Computed values

Q: What does r2SCAN+rVV10 give for melt-quenched amorphous SiO2-Na2O (molar ratio 64.5:35.5) (remark: a learned potential made the glass; the cells have voids; this method failed its lab check; its conductivities tend to be low)?
A: The κ_AF(100 K) is 0.412 W/m·K, the κ_AF(150 K) is 0.530 W/m·K, the κ_AF(200 K) is 0.604 W/m·K, the κ_AF(250 K) is 0.653 W/m·K, the κ_AF(400 K) is 0.739 W/m·K and the κ_AF(500 K) is 0.769 W/m·K.

Task: estimate the r2SCAN+rVV10 result for melt-quenched amorphous Sb0.38Se0.38Ge0.24 (remark: a learned potential made the glass; this method failed its lab check; its conductivities tend to be low).
Answer: κ_AF(100 K) 0.148 W/m·K, κ_AF(150 K) 0.156 W/m·K, κ_AF(200 K) 0.159 W/m·K, κ_AF(250 K) 0.160 W/m·K, κ_AF(400 K) 0.162 W/m·K and κ_AF(500 K) 0.162 W/m·K

Task: estimate the r2SCAN+rVV10 result for melt-quenched amorphous S0.53Ge0.35Sn0.12 (remark: a learned potential made the glass; this method failed its lab check; its conductivities tend to be low).
Answer: κ_AF(100 K) 0.186 W/m·K, κ_AF(150 K) 0.208 W/m·K, κ_AF(200 K) 0.219 W/m·K, κ_AF(250 K) 0.225 W/m·K, κ_AF(400 K) 0.233 W/m·K and κ_AF(500 K) 0.234 W/m·K

Task: estimate the r2SCAN+rVV10 result for melt-quenched amorphous yttrium aluminum oxynitride (Y0.79Al0.21O1.348N0.101) (remark: a learned potential made the glass; this method failed its lab check; its conductivities tend to be low).
Answer: κ_AF(600 K) 1.02 W/m·K

Task: estimate the r2SCAN+rVV10 result for melt-quenched amorphous silicon zirconium oxynitride (Si0.9Zr0.1O0.348N1.101) (remark: a learned potential made the glass; this method failed its lab check; its conductivities tend to be low).
Answer: κ_AF(600 K) 1.48 W/m·K

Task: estimate the r2SCAN+rVV10 result for melt-quenched amorphous Al0.54Hf0.32Zr0.14Ox (remark: a learned potential made the glass; this method failed its lab check; its conductivities tend to be low).
Answer: κ_AF(100 K) 0.399 W/m·K, κ_AF(150 K) 0.600 W/m·K, κ_AF(200 K) 0.758 W/m·K, κ_AF(250 K) 0.877 W/m·K, κ_AF(400 K) 1.08 W/m·K and κ_AF(500 K) 1.14 W/m·K

Task: estimate the r2SCAN+rVV10 result for amorphous Ge28Se49Te23 (remark: a learned potential made the glass; this method failed its lab check; its conductivities tend to be low).
Answer: κ_AF(600 K) 0.137 W/m·K

Task: estimate the r2SCAN+rVV10 result for melt-quenched amorphous germanium-selenium (33.3 at.% Ge and 66.7 at.% Se) (remark: a learned potential made the glass; this method failed its lab check; its conductivities tend to be low).
Answer: κ_AF(100 K) 0.134 W/m·K, κ_AF(150 K) 0.145 W/m·K, κ_AF(200 K) 0.151 W/m·K, κ_AF(250 K) 0.154 W/m·K, κ_AF(400 K) 0.157 W/m·K and κ_AF(500 K) 0.158 W/m·K

Task: estimate the r2SCAN+rVV10 result for melt-quenched amorphous Si0.51Ca0.49O0.77N0.49 (remark: a learned potential made the glass; this method failed its lab check; its conductivities tend to be low).
Answer: κ_AF(600 K) 1.06 W/m·K

Q: What does r2SCAN+rVV10 give for melt-quenched amorphous Zr0.5Ti0.3La0.2Ox (remark: a learned potential made the glass; this method failed its lab check; its conductivities tend to be low)?
A: The κ_AF(100 K) is 0.466 W/m·K, the κ_AF(150 K) is 0.657 W/m·K, the κ_AF(200 K) is 0.794 W/m·K, the κ_AF(250 K) is 0.892 W/m·K, the κ_AF(400 K) is 1.05 W/m·K and the κ_AF(500 K) is 1.09 W/m·K.

Q: What does r2SCAN+rVV10 give for melt-quenched amorphous Se0.57Te0.37Ge0.06 (remark: a learned potential made the glass; this method failed its lab check; its conductivities tend to be low)?
A: The κ_AF(600 K) is 0.139 W/m·K.

Q: What does r2SCAN+rVV10 give for melt-quenched amorphous silicon lanthanum oxynitride (Si0.89La0.11O1.391N0.37) (remark: a learned potential made the glass; this method failed its lab check; its conductivities tend to be low)?
A: The κ_AF(600 K) is 1.07 W/m·K.

Task: estimate the r2SCAN+rVV10 result for melt-quenched amorphous Se0.75Sb0.16Ge0.09 (remark: a learned potential made the glass; this method failed its lab check; its conductivities tend to be low).
Answer: κ_AF(600 K) 0.137 W/m·K

Q: What does r2SCAN+rVV10 give for melt-quenched amorphous Ge0.84Al0.16Ox (remark: a learned potential made the glass; this method failed its lab check; its conductivities tend to be low)?
A: The κ_AF(600 K) is 0.704 W/m·K.

Task: estimate the r2SCAN+rVV10 result for amorphous Hf51Sc49 oxide (remark: a learned potential made the glass; this method failed its lab check; its conductivities tend to be low).
Answer: κ_AF(600 K) 1.09 W/m·K

Task: estimate the r2SCAN+rVV10 result for amorphous As41Ge22S37 (remark: a learned potential made the glass; this method failed its lab check; its conductivities tend to be low).
Answer: κ_AF(600 K) 0.189 W/m·K